Simulation summary

(101) symmetric tilt grain boundary about the [010] axis in θ-CuAl2, with Mg replacing Al, 1.08 solute atoms per nm² | r2SCAN (remark: a lower structure of the clean boundary exists) | shortest Mg-Cu distance: 2.66 Å | shortest Mg-Al distance: 2.98 Å | expansion normal to the boundary, relative to the clean one: 0.02 Å